Simulation summary

amorphous In-Ga-Zn-O (In:Ga:Zn = 1:2:1), Ga atom (neighbours O at 1.80, 1.83, 1.87 and 1.96 Å; nearest metal Ga at 2.96 Å; 2.59 Å from the defect) at interstitial H (charge 0; as H on metal; nearest metals Zn at 1.6 Å, Ga at 2.6 Å, Zn at 3.2 Å, Ga at 3.4 Å and In at 3.4 Å) by HSE06 on r²SCAN geometries (remark: a learned potential made the glass; the structure isn't a minimum in HSE06; this form is never the stable one in HSE06) -> s-channel spin population in the atom's projector augmented-wave sphere -0.001 electrons, p component of the local spin magnetization in the PAW sphere -0.002 electrons, n_d↑ − n_d↓ in the atom's PAW sphere 0.000 electrons